DFT results

AgCa₂LiCl₆ in R3 / r2SCAN meta-GGA / average electron effective mass: 0.52 m₀